Calculated properties

Au₅Cd₄ (I4/mmm, tetragonal); r²SCAN; mean distance to the nearest neighbour: 2.912 Å; lattice constant a: 8.916 Å; lattice constant c: 4.253 Å; mean distance from the Cd site to its 12 nearest neighbours: 3.006 Å
SrLa₂Te₂F₄ (I4/mmm, tetragonal), +2% uniaxial strain along [001], other dimensions held; HSE06; mean distance to the nearest neighbour: 2.729 Å; shortest distance from La to its first shell of neighbours: 2.654 Å; longest distance from La to its first shell of neighbours: 2.654 Å
RbMg₃CdP₃ (Pmm2, orthorhombic), on the lattice of CsMg3CdP3; PBEsol; mean distance to the nearest neighbour: 2.722 Å; mean distance from the Rb site to its 20 nearest neighbours: 4.057 Å
Ti₅Te₄ (I4/m, tetragonal), -3% uniaxial strain along [110], other dimensions held; r²SCAN; mean distance to the nearest neighbour: 2.765 Å; shortest distance from Te to its first shell of neighbours: 2.752 Å; longest distance from Te to its first shell of neighbours: 2.884 Å
BaSi₄O₉ (C2, monoclinic), on the lattice of PbSi4O9; HSE06; mean distance to the nearest neighbour: 1.701 Å; mean distance from the Ba site to its 7 nearest neighbours: 2.658 Å
TaWCr2C4 (C2/m), on the lattice of TaWV2C4; PBEsol; mean distance to the nearest neighbour: 2.049 Å; mean distance from the Cr site to its 6 nearest neighbours: 2.090 Å
SrMn₂N₃ (Cmcm, orthorhombic), -2.25% biaxial strain in the (010) plane, other dimensions held; r²SCAN; mean distance to the nearest neighbour: 1.968 Å; shortest distance from Mn to its first shell of neighbours: 1.756 Å; longest distance from Mn to its first shell of neighbours: 1.912 Å
tetragonal Sr₃Ru₂O₇, -2.4% biaxial strain in the (001) plane, other dimensions held; r²SCAN; mean distance to the nearest neighbour: 2.091 Å; shortest distance from O to its first shell of neighbours: 1.925 Å; longest distance from O to its first shell of neighbours: 2.002 Å
SiS₂ (P4₂/nmc, tetragonal), on the lattice of GeS2; rVV10; mean distance to the nearest neighbour: 2.211 Å; mean distance from the Si site to its 4 nearest neighbours: 2.211 Å
TiRuSi (Pnma, orthorhombic), -4.5% biaxial strain in the (001) plane, other dimensions held; r²SCAN; mean distance to the nearest neighbour: 2.418 Å; shortest distance from Ru to its first shell of neighbours: 2.325 Å; longest distance from Ru to its first shell of neighbours: 2.359 Å
Cu₂ZnSiTe₃S (Pc, monoclinic), on the lattice of Cu2CdSiTe3S; HSE06; mean distance to the nearest neighbour: 2.413 Å; mean distance from the Zn site to its 4 nearest neighbours: 2.675 Å
CoNi₃Pd₄ (R3m, rhombohedral), on the lattice of CoNi3Cu4; r²SCAN; mean distance to the nearest neighbour: 2.443 Å; mean distance from the Pd site to its 12 nearest neighbours: 2.522 Å
HfZrS₃ (C2/m, monoclinic), +2.4% uniaxial strain along [100], other dimensions held; r²SCAN; mean distance to the nearest neighbour: 2.538 Å; shortest distance from Zr to its first shell of neighbours: 2.570 Å; longest distance from Zr to its first shell of neighbours: 2.627 Å
Pb₂YNbO₆ (C2/m, monoclinic), on the lattice of Pb2LaNbO6; r²SCAN; mean distance to the nearest neighbour: 2.136 Å; mean distance from the Y site to its 6 nearest neighbours: 2.319 Å
MnAg₁₀ (C2/m, monoclinic), on the lattice of MnPd10; PBEsol; mean distance to the nearest neighbour: 2.710 Å; mean distance from the Ag site to its 12 nearest neighbours: 2.735 Å
BiGaWO₆ (P312, trigonal); HSE06 (remark: doubtful: two programs disagree under PBEsol); mean distance to the nearest neighbour: 1.976 Å; mean distance from the W site to its 6 nearest neighbours: 1.918 Å
C₆H₁₂Te₂ (P1̄, triclinic), on the lattice of C6H12Se2; HSE06+D3; mean distance to the nearest neighbour: 1.205 Å; mean distance from the Te site to its first shell of neighbours: 2.055 Å
SbBSe (R3̄m, rhombohedral), +4.5% biaxial strain in the (0001) plane, other dimensions held; r2SCAN+rVV10; mean distance to the nearest neighbour: 2.527 Å; shortest distance from Se to its first shell of neighbours: 2.739 Å; longest distance from Se to its first shell of neighbours: 2.739 Å
Ta₄C₃ (R3̄m, rhombohedral), on the lattice of Hf4C3; r²SCAN; mean distance to the nearest neighbour: 2.286 Å; mean distance from the Ta site to its first shell of neighbours: 2.307 Å
Pb2MgZnS4 (Pmmm), on the lattice of Pb2MgZnSe4; r²SCAN; mean distance to the nearest neighbour: 2.916 Å; mean distance from the S site to its 6 nearest neighbours: 2.929 Å
ZrNi₂Cd₅ (I4/mmm, tetragonal), on the lattice of ZrNi2Al5; r²SCAN; mean distance to the nearest neighbour: 2.587 Å; mean distance from the Cd site to its first shell of neighbours: 2.787 Å
NaHSe (P2₁/m, monoclinic), +2.25% shear strain between [001] and [010]; HSE06; mean distance to the nearest neighbour: 1.885 Å; shortest distance from H to its first shell of neighbours: 1.471 Å; longest distance from H to its first shell of neighbours: 1.471 Å
TaRuSi (Pnma, orthorhombic), on the lattice of TaCoSi; r²SCAN; mean distance to the nearest neighbour: 2.391 Å; mean distance from the Ru site to its 12 nearest neighbours: 2.635 Å
HgGaSbSe (R3m, rhombohedral), on the lattice of HgGaSbTe; r²SCAN; mean distance to the nearest neighbour: 2.629 Å; mean distance from the Se site to its 4 nearest neighbours: 2.760 Å
BaPd2AsSb (I4/mmm), +4.5% shear strain between [001] and [110]; r²SCAN; mean distance to the nearest neighbour: 2.786 Å; shortest distance from Sb to its first shell of neighbours: 2.733 Å; longest distance from Sb to its first shell of neighbours: 2.988 Å
FeNiF₆ (R3̄, rhombohedral), on the lattice of FePdF6; r²SCAN; mean distance to the nearest neighbour: 1.899 Å; mean distance from the Ni site to its 6 nearest neighbours: 1.921 Å
paramelaconite (Cu₄O₃), -2.4% biaxial strain in the (110) plane, other dimensions held; r²SCAN; mean distance to the nearest neighbour: 1.830 Å; shortest distance from Cu to its first shell of neighbours: 1.800 Å; longest distance from Cu to its first shell of neighbours: 1.945 Å
β-O (R3̄m, rhombohedral), at 0.5 GPa; HSE06+D3; mean distance to the nearest neighbour: 1.210 Å; shortest distance from O to its first shell of neighbours: 1.210 Å; longest distance from O to its first shell of neighbours: 1.210 Å
Hf₅MoCo₄ (P4/mmm, tetragonal), +1.5% shear strain between [100] and [001]; r²SCAN; mean distance to the nearest neighbour: 2.744 Å; shortest distance from Hf to its first shell of neighbours: 2.717 Å; longest distance from Hf to its first shell of neighbours: 3.367 Å
Ti2AuAg (Pmma), on the lattice of Zr2AuAg; r²SCAN; mean distance to the nearest neighbour: 2.869 Å; mean distance from the Ti site to its 14 nearest neighbours: 3.154 Å
ordered Cd₀.₁₂₅Hg₀.₃₇₅Zn₀.₅Se (P3m1, trigonal), +1.6% biaxial strain in the (10-10) plane, other dimensions held; r²SCAN; mean distance to the nearest neighbour: 2.550 Å; shortest distance from Hg to its first shell of neighbours: 2.661 Å; longest distance from Hg to its first shell of neighbours: 2.681 Å
ordered Cu₂ZrTe₂.₅S₀.₅ (Cm, monoclinic), +4.5% biaxial strain in the (001) plane, other dimensions held; HSE06; mean distance to the nearest neighbour: 2.565 Å; shortest distance from S to its first shell of neighbours: 2.280 Å; longest distance from S to its first shell of neighbours: 3.095 Å